Calculated properties

formula  symmetry  theory  remark  bulk modulus B_0 [GPa]
ordered Ta0.5Nb0.5Cr2  F-43m  MACE-MPA-0 (machine-learned potential)  -  210
CaPbMo2O8  I-4  DFT (PBEsol)  -  77
CaAuB  P-6m2  PET-OMat-S (machine-learned potential)  -  82
ordered PbS0.25Se0.25Te0.5  R3m  DFT (PBEsol)  -  50
Cs2LiAlCl6  P-3m1  PET-OMat-S (machine-learned potential)  -  12
V6Pd2CuAu  Amm2  DFT (PBEsol)  doubtful: it relaxed to a cell whose proportions differ from the given one's by over 8%  198
RbAgSeTe2  C2/c  MACE-MPA-0 (machine-learned potential)  -  23
RhPTe  P213  PET-OMAD-S (machine-learned potential)  -  139